First-principles data

1. GeAsSe (space group C2/m): r2SCAN+rVV10 computed energy band gap 1.03 eV
2. Ti3Ir2Ga3 (space group P-62m, no. 189): r2SCAN formation energy per atom -0.72 eV/atom
3. RuCuBe2 (space group Fm-3m, no. 225): r2SCAN signed spin polarisation of the current (majority +, minority −) 0.0 %, lowest intraband plasma frequency over all polarization directions 5.94 eV, maximum plasma frequency over all directions 5.94 eV, mean resistivity scaling figure of merit ρ0λ 11.0 10⁻¹⁶ Ω m², ρ0λ along the optimal transport axis 11.0 10⁻¹⁶ Ω m², ρ0λ along the worst transport axis 11.0 10⁻¹⁶ Ω m²
4. Hf2CoCuSn2 (space group I-42d, no. 122), element: Sn: r2SCAN, harmonic min ω_opt(Γ) (r2SCAN, < 0 if imaginary) 84 cm-1, highest optical phonon frequency at the Gamma point calculated with r2SCAN without LO/TO splitting 238 cm-1, lowest phonon frequency at cell-doubling wave vectors from r2SCAN (negative values denote imaginary modes) 65 cm-1, r2SCAN most negative phonon frequency (0 if no imaginary modes) 0 cm-1, maximum phonon energy ħω_max (r²SCAN) 260 cm-1, ⟨ωph⟩ (r2SCAN) 160 cm-1
5. dipotassium tetrachloroplatinate (space group P4/mmm, no. 123): PBE density 3.18 g/cm3, energy above the lowest-energy combination of other phases -7 meV per atom, cohesive energy Ec 3.24 eV/atom [observed: density = 3.305 g/cm³]
6. BaThP2 (space group R-3m): HSE06 computed direct band gap 0.99 eV, density 6.03 g/cm3
7. BaAuSi3 (space group I4mm, no. 107): r2SCAN formation energy per atom -0.38 eV/atom
8. CsAgCdSe2 (space group P21/c, no. 14): r2SCAN+rVV10 formation energy per atom -0.82 eV/atom
9. Mg2Al2Se5 (space group P-3m1): a calculation of effective masses (r2SCAN on HSE06's structure, without spin-orbit coupling) ⟨mh*⟩ (r²SCAN) 1.84 m₀, conduction-band density of states effective mass 0.25 m₀, smallest principal value of the conduction-band effective mass tensor 0.19 m₀, maximum directional electron effective mass 0.48 m₀, CB to CB+1 separation ΔE at the CBM k-point 0.37 eV, DOS effective mass md* for holes 4.21 m₀
10. CsK2Au2 (space group I4/mmm, no. 139): PBEsol net spin moment 0.00 Bohr magnetons per atom
11. XeIBr (space group P21/c): r2SCAN+rVV10 computed energy band gap 1.63 eV
12. YThS2 (space group P4/mmm, no. 123): r2SCAN computed energy band gap 0.00 eV
13. Li3Sc3AlGe2 (space group P-62m, no. 189): linear response in PBEsol electron-phonon interaction constant λ 0.17
14. CuBr (space group P4/nmm): r2SCAN ε_inf 4.35, lowest zone-centre optical mode frequency 40 cm-1, highest zone-centre vibrational frequency including the LO shift 181 cm-1, mean polar phonon frequency 70 cm-1 [observed: CuBr (F-43m): electronic permittivity = 4.08 (square of refractive index)]
15. Ba2Ag2O (space group P-3m1): a learned potential, which relaxed it where DFT didn't MLIP-optimized volume 27.03 Å³ per atom, MLIP formation energy of the MLIP-relaxed structure -0.991 eV/atom, energy above hull after MLIP-only relaxation 301 meV per atom
16. V3Re4Si (space group Im-3m, no. 229): r2SCAN density 14.16 g/cm3, energy above the lowest-energy combination of other phases 34 meV per atom, cohesive energy Ec 6.49 eV/atom, N(EF) 0.50 per eV per atom
17. Sc2Ti2O7 (space group C2/m, no. 12): HSE06 computed energy band gap 5.44 eV
18. Mg2Rh4TlPb (space group P4/mmm): r2SCAN net spin moment 0.00 Bohr magnetons per atom
19. ZrGeTe4 (space group Cmc21, no. 36): r2SCAN+D4 electron band mass 0.43 m₀
20. Ta7Ga (space group Pm-3, no. 200): PBEsol density 15.92 g/cm3, N(EF) 0.67 per eV per atom
21. Li3ZnGa2 (space group I41/amd, no. 141): r2SCAN spectral width of the transparent region above the lowest plasmon frequency 0.00 eV, hyperbolic bandwidth 0.00 eV, chroma 19, color coordinate L* 65, CIELAB a* -8, colour coordinate b* -17
22. B2 NbRu (space group Pm-3m): r2SCAN maximum local magnetic moment 0.43 μ_B, magnetization 0.18 T, absolute spin polarisation at the Fermi level 50 %, energy advantage of parallel spin alignment over the best alternative arrangement 17 meV per magnetic atom
23. rhombohedral germanium(II) telluride: r2SCAN net spin moment 0.00 Bohr magnetons per atom
24. columbium carbide (space group P63/mmc, no. 194): PBEsol ωln 32.8 meV, clean-limit London penetration depth 69 nm, ξ0 (clean limit) 276 nm, relative width of the superconducting gap distribution on the Fermi surface 30 %, λ⟨ω²⟩ 936 meV²
25. Ba2NdGaO5 (space group P21, no. 4): r2SCAN cell volume per atom 17.3 Å³ per atom
26. ordered Ta0.5Nb2.5Te2 (space group P4/mmm, no. 123), wavelength: 633, thickness: 10: r2SCAN+rVV10 colour coordinate b* 2, chroma 2, solar absorptivity of a planar surface 48 %, T_vis (daylight, 10 nm thick film) 28 %, hyperbolic bandwidth 0.19 eV, difference in reflectivity between polarization directions at a wavelength of 633 nm 10 points
27. Ni2Be2Al (space group I4/mmm, no. 139): r2SCAN net spin moment 0.00 Bohr magnetons per atom
28. CsSbS2 (space group C2/c, no. 15): r2SCAN+rVV10 density 3.73 g/cm3, energy above the lowest-energy combination of other phases 27 meV per atom, cohesive energy Ec 3.30 eV/atom
29. LiIr2Zn2 (space group R-3m, no. 166), wavelength: 517, thickness: 10: r2SCAN+rVV10, for the best-conducting or the mean polarisation (remark: above a zero of ε1 at 1.78 eV that is too damped to count) lowest plasmon energy ħω_p (highest-conductivity or averaged polarization) 12.14 eV
30. MgRh2Ga (space group Fm-3m, no. 225): phonons alone in PBEsol, at 300 K 300 K mean free path of conduction electrons 33.3 nm
31. PdBi2 (space group I4/mmm, no. 139), compare: structure: RPBE against the same structure RPBE energy above the lower-energy polymorph in the attempt's report 52 meV per atom
32. V2ZnC MAX phase: r2SCAN phonon-limited resistivity at room temperature along the most conductive direction (r2SCAN) 56.60 uOhm cm